Crystal, Symmetry, System, Theory, Remark, Result, experiment
ordered AlP0.5Sb0.5, "P3m1, trigonal", -1% uniaxial strain along [11-20], DFT (PBEsol), -, volume 24 Å³ per atom, -
TiMoS4, "P-6m2, hexagonal", "-4.5% biaxial strain in the (0001) plane, other dimensions held", PBE+D3(BJ), -, mean distance to the nearest neighbour 2.374 Å; shortest distance from Mo to its first shell of neighbours 2.381 Å; longest distance from Mo to its first shell of neighbours 2.381 Å, -
TaNb4C5, R-3m, +0.75% shear strain between [11-20] and [0001], PET-OMat-S (machine-learned potential), -, energy relative to the unstrained cell 0.394 meV/atom; shear stress 1.446 GPa, -
Cs2InAlH6, "Fm-3m, cubic", -, DFT (PBEsol), -, formation energy -0.2 eV per atom, -
Cs2PbGeI6, "P4/mmm, tetragonal", -, DFT (PBE), -, formation energy -1.0 eV per atom, -
Sn2HfRuO6, "P4/mmm, tetragonal", -, DFT (PBEsol), -, magnetic moment 0.1 μB per atom, -
CaF2, "Pmc2_1, orthorhombic", +3.38% shear strain between [100] and [010], HSE06@PBE, -, calculated band gap 8.6 eV, "unstrained CaF2 (fluorite, Fm-3m): band gap 12.11 eV (298 K)"
Zn3S2Te, "P3m1, trigonal", -, SevenNet-0 (machine-learned potential), -, lowest optical phonon at the zone centre (negative if imaginary) 47.18 cm⁻¹, -
HfSi3C4, "P3m1, trigonal", at 20 GPa, RPBE, -, calculated smallest direct gap 1.274 eV, -
Ir2Co5Ni, "C2/m, monoclinic", -, DFT-LDA, -, magnetic moment 1.0 μB per atom, -
HfTiPtSe6, "P3m1, trigonal", +3% biaxial strain in the (0001) plane, vdW-DF, doubtful, density of states within about 0.2 eV of the Fermi level 0.223 states/eV per atom, -
Cs2LiSbCl6, P4/mmm, -, PET-OMat-S (machine-learned potential), -, bulk modulus 15 GPa, -
Nb2O5, Cmmm, +2.4% uniaxial strain along [100], revPBE, doubtful: it includes the strain energy of another functional's geometry, energy relative to the unstrained cell -0.249 meV/atom, -
BaCaW2O8, "I-4, tetragonal", -, DFT-LDA, -, volume 14 Å³ per atom, -
Li2TaNbO6, "C2/m, monoclinic", "+2.4% uniaxial strain along [100], other dimensions held", DFT (PBEsol), -, "energy relative to the unstrained cell 3.730 meV/atom; uniaxial stress, positive in tension 4.573 GPa", -
Ge4SSeTe2, "C2/m, monoclinic", -, LAK, doubtful: it includes the strain energy of another functional's geometry, formation energy 0.1 eV per atom, -